Calculated properties

| Crystal | Space group | System | Theory | Remark | Ionisation energy [eV] |
|---|---|---|---|---|---|
| RbH2OF | #62 | (010) slab, 4.1 Å film | DFT-HSE06 | doubtful: the cells may differ in a second way, such as a distortion that only some of them made, so their differences needn't come from the stated change | 7.42 |
| AgScP2Se6 | #163 | 2D sheet, 4 layers | DFT (LDA) | doubtful: the cell may not be fully relaxed | 5.76 |
| Cs2NH5 | #8 | (010) slab, 6.6 Å film | BLYP+D3(BJ) | - | 2.88 |
| alpha-TeO2 | P41212 | (100) surface, 7.3 Å film | DFT (LDA) | - | 6.07 |
| ZnCd2MgO4 | #12 | (010) slab, 6.3 Å film | DFT-r2SCAN | - | 5.04 |
| zinc tungsten oxide (ZnWO4) | #14 | (010) slab, 11.7 Å film | HISS | - | 9.18 |
| orthorhombic perovskite yttrium indate | - | (100) slab, 5.8 Å film | DFT-r2SCAN | - | 5.88 |
| AlScY2O6 | #14 | (010) slab, 5.5 Å film | HSE12 | - | 7.00 |